Calculated properties

| crystal | case | method | remark | result |
|---|---|---|---|---|
| gaseous LaCl3(CO) | name: carbonyltrichlorolanthanum | G0W0@ωB97X-D3(BJ)//ωB97X-D3(BJ) | not checked against measurements | IE of occupied level 7, numbered from the top with degenerate levels merged 23.1 eV; IE of occupied level 8, numbered from the top with degenerate levels merged 23.7 eV; IE of occupied level 9, numbered from the top with degenerate levels merged 27.1 eV; IE of occupied level 10, numbered from the top with degenerate levels merged 27.3 eV; IE of occupied level 11, numbered from the top with degenerate levels merged 37.2 eV |
| gaseous VCl3(SMe) | name: trichloro(methanethiolato)vanadium | G0W0@ωB97X-D3(BJ)//ωB97X-D3(BJ) | not checked against measurements | IE of occupied level 7, numbered from the top with degenerate levels merged 12.3 eV; IE of occupied level 8, numbered from the top with degenerate levels merged 12.6 eV; IE of occupied level 9, numbered from the top with degenerate levels merged 12.7 eV; IE of occupied level 10, numbered from the top with degenerate levels merged 13.0 eV; IE of occupied level 11, numbered from the top with degenerate levels merged 13.2 eV; IE of occupied level 12, numbered from the top with degenerate levels merged 13.6 eV |
| gaseous CH2(SiH3)2 | name: 1,3-disilapropane | G0W0@ωB97X-D3(BJ)//ωB97X-D3(BJ) | - | IE of occupied level 7, numbered from the top with degenerate levels merged 17.6 eV; IE of occupied level 8, numbered from the top with degenerate levels merged 18.0 eV |
| gaseous Nb(iPr)F4 | name: tetrafluoro(isopropyl)niobium | G0W0@ωB97X-D3(BJ)//ωB97X-D3(BJ) | not checked against measurements | IE of occupied level 7, numbered from the top with degenerate levels merged 14.9 eV; IE of occupied level 8, numbered from the top with degenerate levels merged 15.0 eV; IE of occupied level 9, numbered from the top with degenerate levels merged 15.5 eV; IE of occupied level 10, numbered from the top with degenerate levels merged 15.8 eV; IE of occupied level 11, numbered from the top with degenerate levels merged 15.8 eV; IE of occupied level 12, numbered from the top with degenerate levels merged 16.5 eV |
| gaseous Hf(EtCp)(NMe2)2 | name: bis(dimethylamido)(ethylcyclopentadienyl)hafnium | G0W0@ωB97X-D3(BJ)//ωB97X-D3(BJ) | not checked against measurements | IE of occupied level 7, numbered from the top with degenerate levels merged 12.2 eV; IE of occupied level 8, numbered from the top with degenerate levels merged 12.6 eV; IE of occupied level 9, numbered from the top with degenerate levels merged 12.8 eV; IE of occupied level 10, numbered from the top with degenerate levels merged 13.1 eV; IE of occupied level 11, numbered from the top with degenerate levels merged 13.5 eV; IE of occupied level 12, numbered from the top with degenerate levels merged 13.5 eV |
| gaseous NbO(OH)(OiPr)2 | name: hydroxodiisopropoxooxoniobium | G0W0@ωB97X-D3(BJ)//ωB97X-D3(BJ) | not checked against measurements | IE of occupied level 7, numbered from the top with degenerate levels merged 13.0 eV; IE of occupied level 8, numbered from the top with degenerate levels merged 13.1 eV; IE of occupied level 9, numbered from the top with degenerate levels merged 13.2 eV; IE of occupied level 10, numbered from the top with degenerate levels merged 13.9 eV; IE of occupied level 11, numbered from the top with degenerate levels merged 14.0 eV; IE of occupied level 12, numbered from the top with degenerate levels merged 15.0 eV |
| gaseous WCl5(NCMe) | name: (acetonitrile)pentachlorotungsten | G0W0@ωB97X-D3(BJ)//ωB97X-D3(BJ) | not checked against measurements | IE of occupied level 7, numbered from the top with degenerate levels merged 12.6 eV; IE of occupied level 8, numbered from the top with degenerate levels merged 12.7 eV; IE of occupied level 9, numbered from the top with degenerate levels merged 12.9 eV; IE of occupied level 10, numbered from the top with degenerate levels merged 13.2 eV; IE of occupied level 11, numbered from the top with degenerate levels merged 13.3 eV; IE of occupied level 12, numbered from the top with degenerate levels merged 13.7 eV |
| gaseous Au(CNMe) | name: (methyl isocyanide)gold | G0W0@ωB97X-D3(BJ)//ωB97X-D3(BJ) | not checked against measurements | IE of occupied level 7, numbered from the top with degenerate levels merged 15.2 eV; IE of occupied level 8, numbered from the top with degenerate levels merged 15.6 eV; IE of occupied level 9, numbered from the top with degenerate levels merged 17.3 eV; IE of occupied level 10, numbered from the top with degenerate levels merged 19.4 eV; IE of occupied level 11, numbered from the top with degenerate levels merged 25.9 eV; IE of occupied level 12, numbered from the top with degenerate levels merged 30.9 eV |